First-principles data

cubic ordered Al0.75In0.25As (P-43m, #215) / r²SCAN (remark: doubtful: it includes the strain energy of another functional's geometry) / alloy formation enthalpy from the F-43m parent compounds InAs and AlAs 10.53 meV atom⁻¹
cubic ordered Al0.25In0.75As (P-43m, #215) / HSE03 (remark: doubtful: it includes the strain energy of another functional's geometry) / alloy formation enthalpy from the F-43m parent compounds InAs and AlAs 9.361 meV atom⁻¹